First-principles data

formula, symmetry, method, r2SCAN electronic dielectric constant
CsNa3Li12Ge4O16, #87, r²SCAN, 2.79
CdInAsS, #160, r²SCAN, 8.55
Sr3W2O9 (strontium tungsten oxide), #15, r²SCAN, 4.23
Na2ThCl6, P42/mnm, r²SCAN, 2.57
chalcopyrite BeGeAs2, -, r²SCAN, 11.08
Ra3SiO5, #140, r²SCAN, 3.58
SrAg2SiSe4, I222, r²SCAN, 6.83
MgZnO2 (magnesium zinc oxide), #33, r²SCAN, 3.38